Simulation summary

According to DFT-HSE06, CsNa2Bi [Fm-3m] has a calculated band gap Eg of 0.6 eV.
According to SevenNet-0 (machine-learned potential), ZnTiF6 [P-31c] has a stiffness matrix element C44 of 28.94 GPa, a Poisson's ratio from the Hill-averaged bulk and shear moduli of 0.117, a polycrystalline longitudinal sound velocity of 4.165 km s⁻¹, a S-wave velocity of the polycrystalline material of 2.743 km s⁻¹ and an elastic-constant Debye temperature TD of 376.4 K.